First-principles data

r2SCAN+rVV10 predicts that C₁₂H₁₄O₄Zn [Cc] has a layer spacing in the crystal of 9.97 Å and a shortest contact between layers of 2.14 Å. r2SCAN+rVV10 gives Ge₃AsTe₆ [P2₁/m] a layer spacing in the crystal of 11.22 Å and a shortest contact between layers of 3.30 Å. r2SCAN+rVV10 predicts that P2O5 [Pnma] has a layer spacing in the crystal of 4.55 Å and a shortest contact between layers of 2.79 Å. r2SCAN+rVV10 predicts that CaP₁₅ [P1̄] has a layer spacing in the crystal of 11.03 Å and a shortest contact between layers of 3.14 Å. r2SCAN+rVV10 gives C32H28N4NiO8 [P-1] a layer spacing in the crystal of 3.12 Å and a shortest contact between layers of 1.88 Å. r2SCAN+rVV10 gives C₆H₈CdN₁₀O₄ [C2/c] a layer spacing in the crystal of 4.14 Å and a shortest contact between layers of 1.84 Å. r2SCAN+rVV10 gives VFe₂Se₄ [Cm] a layer spacing in the crystal of 6.46 Å and a shortest contact between layers of 3.58 Å. r2SCAN+rVV10 predicts that DyCl₃ [Cmcm] has a layer spacing in the crystal of 5.88 Å and a shortest contact between layers of 3.65 Å. r2SCAN+rVV10 gives SeOF [P1] a layer spacing in the crystal of 5.17 Å and a shortest contact between layers of 2.91 Å.